According to r2SCAN, H2SiMoO6 [R-3] has an electron effective mass m* of 1.28 mₑ.